DFT results

compound, system, method, remark, lower bound on log10(r_uptake on Ru(0001) / r_uptake on TiO2) at 250 °C, lower bound on log10(r_uptake on Ru(0001) / r_uptake on TiO2) at 350 °C, "log10(uptake rate on Ru(0001) / uptake rate on TiO2) at 250 °C, upper limit", "log10(uptake rate on Ru(0001) / uptake rate on TiO2) at 350 °C, upper limit"
bare Ru(0001) versus amorphous TiO2 with 4.1 OH per nm², "initial uptake of tricarbonyl(trimethylenemethane)ruthenium after the inhibitor acetic acid (100 Pa; a layer with a one-molecule gap in each cell wherever it stays), precursor at 10 Pa", transition-state theory on r2SCAN+rVV10 (no better than guessing on published processes), "this method missed its lab check on sticking probabilities; first steps on ideal surfaces, not a film's selectivity; one patch of a glass that a learned potential made; the limits are for a further step that takes 1 s or no time; this approach missed its lab check on selectivity; uptake on Ru(0001) is rough", -11.1, -9.3, -10.0, -6.4